DFT results

r2SCAN predicts that trigonal Pd3Ga2Sn4(0001) surface (P-3m1) has a work function of 4.3 eV. r2SCAN predicts that SrIn2O4 (Fd-3m) has a net spin moment of 0.0 Bohr magnetons per atom. derived from HSE06, and from the study of self-trapping (r2SCAN, with the carrier's self-interaction removed), with any spin-orbit correction predicts that Mg11Ga18S36 (P1) has a calculated band gap (including any spin-orbit correction) minus the self-trapped hole level depth of 1.43 eV. r2SCAN gives the (0 1 1) facet of orthorhombic Ca3O(CO4) (Pnma) an E_surf of 0.8 J m-2.